Q: What does DFT (r2SCAN) give for PrCuPb in P63/mmc?
A: The lowest plasmon is 11.80 eV and the width of hyperbolic range is 0.00 eV.